elpasolite caesium silver indium chloride; DFT-PBEsol; calculated direct band gap 0.912 eV
1T-hafnium(IV) sulfide, -3% biaxial strain in the (0001) plane, other dimensions held; PBE+D3(BJ); calculated direct band gap 1.516 eV
Ba2CuTeSe6 (space group I4/m, no. 87), at 1.5 GPa; DFT-PBEsol; density of states within about 0.2 eV of the Fermi energy 0.244 states/eV per atom
BaMg2P2 (space group P-3m1, no. 164), -1.2% biaxial strain in the (10-10) plane; MACE-MPA-0+D3(BJ) (machine-learned potential); V/N 23.7 Å3/atom